compound  symmetry  system  theory  remark  result
Ba3ZrSn2O9  Cmmm, No. 65  -0.75% biaxial strain in the (001) plane  SevenNet-0 (machine-learned potential)  -  E_strain 1.547 meV atom⁻¹; avg. in-plane stress (+ = tension) -2.244 GPa
CuGaSSe  P3m1  -1% biaxial strain in the (11-20) plane  PET-OMat-S (machine-learned potential)  -  E_strain 1.153 meV atom⁻¹; avg. in-plane stress (+ = tension) -0.837 GPa
CdI2-type tin diselenide  -  +2% biaxial strain in the (0001) plane, other dimensions held  LDA  -  E_strain 8.646 meV atom⁻¹; avg. in-plane stress (+ = tension) 2.676 GPa
LaYAl2O6  R32, No. 155  -1% biaxial strain in the (0001) plane  PET-MAD-S 1.6 (machine-learned potential)  -  E_strain 3.136 meV atom⁻¹; avg. in-plane stress (+ = tension) -4.824 GPa
rubidium fluoride  Fm-3m, No. 225  -1% uniaxial strain along [110]  PET-MAD-S 1.6 (machine-learned potential)  -  E_strain 0.256 meV atom⁻¹; axial stress under uniaxial loading (tensile positive) -0.319 GPa
In2AlN3  Cmc21, No. 36  +1.5% biaxial strain in the (100) plane  SevenNet-0 (machine-learned potential)  -  E_strain 5.575 meV atom⁻¹; avg. in-plane stress (+ = tension) 4.166 GPa
hexagonal GeSb4Te7  P-3m1  +2% biaxial strain in the (0001) plane, other dimensions held  rev-vdW-DF2  -  E_strain 7.447 meV atom⁻¹; avg. in-plane stress (+ = tension) 1.795 GPa
SnSi4C5  R3m, No. 160  +2.25% shear strain between [1-100] and [0001]  PET-MAD-S 1.6+D3(BJ) (machine-learned potential)  -  E_strain 2.118 meV atom⁻¹; shear stress 2.726 GPa
Al2AsSb  R3m, No. 160  +1.5% biaxial strain in the (0001) plane  r²SCAN  -  E_strain 4.948 meV atom⁻¹; avg. in-plane stress (+ = tension) 2.004 GPa
Al2PAs  P-4m2, No. 115  +2.4% biaxial strain in the (001) plane, other dimensions held  GFN1-xTB (tight binding)  -  E_strain 11.08 meV atom⁻¹; avg. in-plane stress (+ = tension) 3.234 GPa
LiFeN  P63mc, No. 186  +0.75% uniaxial strain along [0001]  PBEsol  -  E_strain 0.105 meV atom⁻¹; axial stress under uniaxial loading (tensile positive) 0.701 GPa
Tl2BiSbTe4  C2/m, No. 12  +0.75% uniaxial strain along [100]  PET-OMat-S (machine-learned potential)  -  E_strain 0.124 meV atom⁻¹; axial stress under uniaxial loading (tensile positive) 0.157 GPa
diamond (carbon)  -  +3.6% shear strain between [110] and [001]  r²SCAN  -  E_strain 13.48 meV atom⁻¹; shear stress 21.18 GPa
In2Ga2Se3Te  Fmm2  +5.4% shear strain between [010] and [001]  PET-OMat-S (machine-learned potential)  -  E_strain 2.766 meV atom⁻¹; shear stress 0.563 GPa
Ni4SiGe3  Pm, No. 6  +0.8% biaxial strain in the (010) plane  PBE  doubtful  E_strain 0.876 meV atom⁻¹
Ga3AlP4  Cm, No. 8  +2% biaxial strain in the (010) plane  SevenNet-0 (machine-learned potential)  -  E_strain 6.389 meV atom⁻¹; avg. in-plane stress (+ = tension) 2.485 GPa
HZO  Pmmn, No. 59  -1% biaxial strain in the (001) plane  PBEsol  -  E_strain 4.416 meV atom⁻¹; avg. in-plane stress (+ = tension) -6.126 GPa
BST50  P4/mmm, No. 123  -2.4% uniaxial strain along [100]  RPBE  -  E_strain 6.429 meV atom⁻¹; axial stress under uniaxial loading (tensile positive) -6.657 GPa
AuCuSn2  P-3m1, No. 164  -3% uniaxial strain along [0001]  PET-OMAD-S (machine-learned potential)  -  E_strain 6.735 meV atom⁻¹; axial stress under uniaxial loading (tensile positive) -3.925 GPa
HfTiC2  C2/m, No. 12  +1.2% biaxial strain in the (100) plane  PET-OMAD-S (machine-learned potential)  -  E_strain 4.592 meV atom⁻¹; avg. in-plane stress (+ = tension) 5.406 GPa
Mo6CoAg  Pm-3, No. 200  -0.8% biaxial strain in the (001) plane  EAM (force field)  -  E_strain 2.953 meV atom⁻¹; avg. in-plane stress (+ = tension) -3.716 GPa
A-type lutetia  -  +0.8% uniaxial strain along [0001]  PBE  -  E_strain 0.306 meV atom⁻¹; axial stress under uniaxial loading (tensile positive) 1.139 GPa
tetragonal zirconium oxysulfide  -  -3% uniaxial strain along [110], other dimensions held  r²SCAN  -  E_strain 13.58 meV atom⁻¹; axial stress under uniaxial loading (tensile positive) -11.01 GPa
InGaAl2O6  R3, No. 146  -1.5% biaxial strain in the (0001) plane  SevenNet-0 (machine-learned potential)  -  E_strain 6.084 meV atom⁻¹; avg. in-plane stress (+ = tension) -6.544 GPa
LuLaRu6Si4  P6/mmm  -3% biaxial strain in the (0001) plane, other dimensions held  PBEsol  doubtful  E_strain 42.53 meV atom⁻¹
fcc titanium  -  -1.5% biaxial strain in the (110) plane  PET-OMat-S (machine-learned potential)  -  E_strain 3.806 meV atom⁻¹; avg. in-plane stress (+ = tension) -2.601 GPa
molybdenum ditelluride  -  freestanding sheet, +2.4% biaxial strain in its plane  Stillinger-Weber (force field)  -  E_strain 13.24 meV atom⁻¹; average in-plane stress (tensile positive) 2.294 N/m
alpha-copper indium diselenide  -  +2% uniaxial strain along [001]  PET-OMAD-S (machine-learned potential)  -  E_strain 0.945 meV atom⁻¹; axial stress under uniaxial loading (tensile positive) 0.666 GPa
Co2Al5  P63/mmc  +3% biaxial strain in the (0001) plane, other dimensions held  EAM (force field)  -  E_strain 11.70 meV atom⁻¹; avg. in-plane stress (+ = tension) 4.659 GPa
ZrPtSi2  Pmn21, No. 31  +1.2% biaxial strain in the (001) plane  MACE-MPA-0 (machine-learned potential)  -  E_strain 3.285 meV atom⁻¹; avg. in-plane stress (+ = tension) 2.751 GPa
TiAl3O6  R3  +0.75% biaxial strain in the (0001) plane  MACE-MPA-0 (machine-learned potential)  -  E_strain 1.550 meV atom⁻¹; avg. in-plane stress (+ = tension) 3.583 GPa
InAl3Sb4  Pmm2  -0.75% biaxial strain in the (100) plane  PBE  -  E_strain 1.085 meV atom⁻¹; avg. in-plane stress (+ = tension) -0.726 GPa